At the LDA level, SrRu$_{2}$HfO$_{6}$ (space group R32, rhombohedral) (fixed SrAl$_{2}$HfO$_{6}$ cell) shows a total magnetic moment per atom of 0.00 Bohr magnetons per atom. At the PBE0 level, PdCl$_{2}$ (space group P4$_{2}$/mnm, tetragonal) shows a computed band gap of 0.00 eV. At the PET-OMat-S (machine-learned potential) level, Pd$_{3}$Ni$_{4}$Ge$_{4}$Si (space group I4mm, tetragonal) (biaxially strained by +2% in the (001) plane, cell otherwise fixed) shows a strain energy of 9.698 meV per atom and a mean biaxial stress (tension positive) of 5.211 GPa. According to LDA, SnGeSe4 (space group P-3m1) (remark: doubtful: it relaxed to a cell whose proportions differ from the given one's by over 8%) has a softest optical mode frequency at q = 0 (negative if unstable) of 38.55 1/cm. According to PBE+D3(BJ), 1T-HfSe$_{2}$ (space group P$\bar{3}$m1, trigonal) has a G$_{H}$ of 27.17 GPa, an E$_{VRH}$ of 65.41 GPa, an elastic stiffness constant C$_{11}$ of 120.4 GPa, an elastic stiffness constant C$_{12}$ of 23.57 GPa and an elastic stiffness constant C$_{13}$ of 8.94 GPa. According to r2SCAN, HfWO$_{5}$ (space group Pmm2, orthorhombic) has a CBM effective mass of 0.93 m0. According to GFN1-xTB (tight binding), CuPt-ordered In$_{2}$PAs (biaxially strained by +2% in the (0001) plane, cell otherwise fixed) has a softest optical mode frequency at q = 0 (negative if unstable) of 35.24 1/cm. Experiment gives unstrained Fe4N (Pm-3m) an ordered moment of 2 μB (for Fe, face-centre site next to N, approximate). At the revPBE level, Fe4N (space group Pm-3m) (-0.5% uniaxial strain along [001]) shows a density of states N(E) averaged over approximately E$_{F}$ ± 0.2 eV of 1.277 states/eV per atom, a spin polarisation near the Fermi level of -35.16 % and a maximum local spin moment of 2.926 μ_B. At the LDA level, Ga6N2As3Sb (space group P3m1) shows a lattice constant a of 3.740 Å, a unit-cell edge length c of 18.81 Å, a mass per unit volume of 5.779 g/cm^3 and an avg. NN distance r$_{NN}$ of 2.201 Å. At the r2SCAN level, Sn$_{7}$Si$_{5}$ (space group C2, monoclinic) shows a softest optical mode frequency at q = 0 (negative if unstable) of 52.75 1/cm. According to PET-MAD-S 1.6 (machine-learned potential), Hf$_{2}$Ti$_{3}$C$_{5}$ (space group R$\bar{3}$m, rhombohedral) (+1% (0001) biaxial strain) has a volume per atom of 11.3 Å³/atom. At the PBEsol level, CoAg (space group R-3m) (no spin) (remark: doubtful) shows a density of states N(E) averaged over approximately E$_{F}$ ± 0.4 eV of 1.906 states/eV per atom. At the SevenNet-0 (machine-learned potential) level, Ba$_{3}$ZrSn$_{2}$O$_{9}$ (space group Cmmm, orthorhombic) shows a G$_{H}$ of 83.56 GPa, an E$_{VRH}$ of 209.7 GPa, a Poisson's ratio from the Hill-averaged bulk and shear moduli of 0.255, a v$_{L}$ (polycrystal) of 6.223 km/s, a v$_{t}$ (polycrystal) of 3.570 km/s and an elastic Debye temperature θ$_{D}$ of 479.4 K. At the PET-OMAD-S (machine-learned potential) level, Ag$_{9}$InGaBi (space group P3m1, trigonal) shows a volume per atom of 18.0 Å³/atom. At the r2SCAN level, CrNbF$_{6}$ (space group I4/mmm, tetragonal) (+4.5% (001) biaxial strain) (remark: doubtful) shows a computed band gap of 0.56 eV. At the LAK level, HfZr (space group P$\bar{6}$m2, hexagonal) (remark: doubtful: it includes the strain energy of another functional's geometry) shows a formation enthalpy of 0.07 eV/atom.